Simulation summary

Si on Zn's site in MgZn7Se8 (F-43m) (an ordered alloy, on the 24g site with 4 Se neighbours at a mean 2.46 Å) was studied in r2SCAN (remark: this charge state isn't settled), where its shortest Si–Se bond length, q = +2 equals 2.31 Å, its Δr(Si) from the lattice site, q = +2 equals 0.00 Å, its shortest Si–Se bond length, q = +1 equals 2.45 Å, its Δr(Si) from the lattice site, q = +1 equals 0.07 Å, its shortest Si–Se bond length, q = 0 equals 2.44 Å and its Δr(Si) from the lattice site, q = 0 equals 1.52 Å.